DFT (r2SCAN) run on interstitial H in non-crystalline InGaZnO4, q = 0, H–Zn = 1.73 Å, nearest O at 2.42 Å from H (remark: a learned potential made the glass) finished: Bader charge of H = -0.08 e
DFT (r2SCAN) run on added hydrogen atom in amorphous Ta36Si14N50, in one cell, at the most stable site, with nearby atoms Ta 1.83, Ta 1.90, N 2.24 Å away (remark: a learned potential made the glass) finished: Bader charge of H = -0.46 e, rough partial volume of H = 1.0 Å³, largest displacement of a host atom (one of N) = 0.11 Å
DFT (r2SCAN) run on an extra H atom in amorphous TiSi, in one cell, at the most stable site, with nearby atoms Ti 1.84, Ti 1.90, Ti 1.94, Ti 1.96 Å away (remark: a learned potential made the glass) finished: Bader charge of H = -0.66 e, rough partial volume of H = 1.6 Å³, largest displacement of a host atom (one of Si) = 0.07 Å
DFT (r2SCAN) run on V_OH defect (one H inside an O vacancy) in amorphous Ga2O3, q = 0, d(H–Ga) = 1.63 Å, 1.65 Å, d_min(H···O) = 2.40 Å (remark: a learned potential made the glass) finished: Bader charge of H = -0.46 e
DFT (r2SCAN) run on O vacancy holding one H in amorphous In-Zn oxide (In:Zn = 5:1), net charge 0, H bridging three In atoms at 2.07, 2.15 and 2.25 Å, minimum H–O separation 2.60 Å (remark: a learned potential made the glass) finished: Bader charge of H = -0.51 e
DFT (r2SCAN) run on cubic wolfram (Pm-3n), diffusion of interstitial H, H in 3-fold W coordination at the rate-determining saddle point for three-dimensional diffusion finished: Bader charge of H = -0.54 e, Bader volume of H = 3.4 Å³
DFT (r2SCAN) run on tetragonal TiAlN2 (I4_1/amd), diffusion of interstitial H, H surrounded by 1 N and 1 Ti at the rate-determining saddle point for three-dimensional diffusion finished: Bader charge of H = -0.08 e, Bader volume of H = 2.4 Å³
DFT (r2SCAN) run on Ni2Al3 (P-3m1), H migration by the interstitial mechanism, at the highest saddle for diffusion within the (001) plane, H next to 3 Ni and 2 Al finished: Bader charge of H = -0.70 e, Bader volume of H = 5.1 Å³
DFT (r2SCAN) run on hydrogen-occupied oxygen vacancy (one H) in a-In-Ga-Zn-O, metal atomic ratio In:Ga:Zn = 1:3:2, q = 0, d(H–Ga) = 1.62 Å, 1.84 Å, d_min(H···O) = 2.83 Å (remark: a learned potential made the glass) finished: Bader charge of H = -0.40 e
DFT (r2SCAN) run on added hydrogen atom in amorphous W2N, in one cell, at the highest saddle of the easiest endless path, with nearby atoms W 1.88, W 1.91, W 2.01, W 2.36 Å away (remark: a learned potential made the glass) finished: Bader charge of H = -0.45 e, rough partial volume of H = 2.1 Å³, largest displacement of a host atom (one of W) = 0.22 Å
DFT (r2SCAN) run on cubic OsAl (Pm-3m), diffusion of interstitial H, H surrounded by 3 Os and 2 Al at the rate-determining saddle point for three-dimensional diffusion finished: Bader charge of H = -0.51 e, Bader volume of H = 3.6 Å³
DFT (r2SCAN) run on hexagonal tantalum(III) nitride (P-6m2), interstitial H, lowest-energy site, H coordinated by 3 Ta and 6 N finished: Bader charge of H = -0.46 e, Bader volume of H = 3.3 Å³
DFT (r2SCAN) run on hexagonal germanium (P6_3/mmc), interstitial H at the I3 (T2) stacking fault on (0001), q = +1 finished: Bader charge of H (on the lowest site in or beside the fault) = -0.39 e, distance from H to its nearest atom (on the lowest site in or beside the fault) = 1.663 Å, Bader charge of H (far from the fault) = -0.40 e, distance from H to its nearest atom (far from the fault) = 1.659 Å
DFT (r2SCAN) run on hexagonal aluminium nitride (P6_3mc), interstitial H at the prismatic stacking fault on (11-20), 1/2[1-101] translation, in the +1 charge state finished: Bader charge of H (on the lowest site in the fault) = 0.33 e, distance from H to its nearest atom (on the lowest site in the fault) = 1.031 Å, Bader charge of H (far from the fault) = 0.24 e, distance from H to its nearest atom (far from the fault) = 1.01 Å
DFT (r2SCAN) run on O vacancy holding one H in amorphous In-Zn oxide (In:Zn = 2:1), q = 0, d(H–In) = 1.81 Å, 2.02 Å, d_min(H···O) = 2.45 Å (remark: a learned potential made the glass) finished: Bader charge of H = -0.38 e
DFT (r2SCAN) run on orthorhombic iridium monosilicide (Pnma), H trapped at a vacancy of Si, H adjacent to 2 Ir finished: Bader charge of H = -0.08 e, Bader volume of H = 4.2 Å³
DFT (r2SCAN) run on an O vacancy holding one H in amorphous In-Ga-Zn oxide (In:Ga:Zn = 1:2:1), charge 0, with H bonded to In at 1.79 Å, Ga at 2.02 Å, Zn at 2.04 Å, and 2.37 Å from the nearest O (remark: a learned potential made the glass) finished: Bader charge of H = -0.44 e
DFT (r2SCAN) run on MoC (P-6m2), H trapped at a vacancy of C, H next to 6 Mo and 8 C finished: Bader charge of H = -0.47 e, Bader volume of H = 5.0 Å³
DFT (r2SCAN) run on H_i in a-In-Ga-O (In:Ga = 1:5), q = 0, H–Ga = 2.18 Å, nearest O at 2.46 Å from H (remark: a learned potential made the glass) finished: Bader charge of H = 0.00 e
DFT (r2SCAN) run on added hydrogen atom in amorphous MoN, in one cell, at the highest saddle of the easiest endless path, with nearby atoms N 1.39, Mo 1.91, Mo 1.91 Å away (remark: a learned potential made the glass) finished: Bader charge of H = -0.06 e, rough partial volume of H = 1.2 Å³, largest displacement of a host atom (one of Mo) = 0.38 Å
r2SCAN (VASP) run on cubic gallium monoarsenide (F-43m), interstitial H at the intrinsic stacking fault on (111), q = +1 finished: Bader charge of H (on the lowest site in the fault) = -0.3 e, shortest H-As distance (on the lowest site in the fault) = 1.539 Å, Bader charge of H (far from the fault) = -0.3 e, shortest H-As distance (far from the fault) = 1.537 Å
DFT (r2SCAN) run on an extra H atom in amorphous Ru50Ta50, in one cell, at the most stable site, with nearby atoms Ta 1.96, Ta 1.96, Ta 1.98, Ta 1.98 Å away (remark: a learned potential made the glass) finished: Bader charge of H = -0.66 e, rough partial volume of H = 2.1 Å³, largest displacement of a host atom (one of Ta) = 0.11 Å
DFT (r2SCAN) run on Al3Sc (Pm-3m), H migration by the interstitial mechanism, at the highest saddle for diffusion in three dimensions, H next to 2 Al and 1 Sc finished: Bader charge of H = -1.02 e, Bader volume of H = 7.5 Å³
DFT (r2SCAN) run on H interstitial in 5:1:6 (In:Ga:Zn) amorphous In-Ga-Zn oxide, q = 0, d(H–Zn) = 1.63 Å, 1.76 Å, d_min(H···O) = 2.37 Å (remark: a learned potential made the glass) finished: Bader charge of H = -0.30 e
DFT (r2SCAN) run on interstitial H in amorphous In-Zn oxide (In:Zn = 1:3), charge 0, with H bonded to Zn at 1.74 Å, Zn at 1.84 Å, and 2.30 Å from the nearest O (remark: a learned potential made the glass) finished: Bader charge of H = -0.19 e
DFT (r2SCAN) run on an O vacancy holding one H in amorphous Ga-Zn oxide (Ga:Zn = 1:5), charge 0, with H bonded to Zn at 1.67 Å, Zn at 1.74 Å, and 2.90 Å from the nearest O (remark: a learned potential made the glass) finished: Bader charge of H = -0.42 e
DFT (r2SCAN) run on H interstitial in 1:3:6 (In:Ga:Zn) amorphous In-Ga-Zn oxide, q = 0, d(H–Zn) = 1.74 Å, 1.75 Å, d_min(H···O) = 2.42 Å (remark: a learned potential made the glass) finished: Bader charge of H = -0.23 e
DFT (r2SCAN) run on added hydrogen atom in amorphous Ti35Si22N43, in one cell, at the highest saddle of the easiest endless path, with nearby atoms Si 1.63, Si 1.82, N 2.33 Å away (remark: a learned potential made the glass) finished: Bader charge of H = -0.70 e, rough partial volume of H = -0.2 Å³, largest displacement of a host atom (one of Si) = 0.15 Å
DFT (r2SCAN) run on Ta2C (P-3m1), H trapped at a vacancy of C, H next to 6 Ta finished: Bader charge of H = -0.71 e, Bader volume of H = 5.3 Å³
DFT (r2SCAN) run on hexagonal vanadium aluminium carbide (P6_3/mmc), interstitial H, most stable site, H next to 3 V and 3 Al and 1 C finished: Bader charge of H = -0.81 e, Bader volume of H = 5.6 Å³
DFT (r2SCAN) run on an O vacancy holding one H in amorphous Ga-Zn oxide (Ga:Zn = 2:1), charge 0, with H bonded to Ga at 1.63 Å, Zn at 1.74 Å, and 2.62 Å from the nearest O (remark: a learned potential made the glass) finished: Bader charge of H = -0.42 e
DFT (r2SCAN) run on H interstitial in 4:2:3 (In:Ga:Zn) amorphous In-Ga-Zn oxide, q = 0, d(H–Zn) = 1.80 Å, d(H–In) = 2.04 Å, d_min(H···O) = 2.31 Å (remark: a learned potential made the glass) finished: Bader charge of H = -0.25 e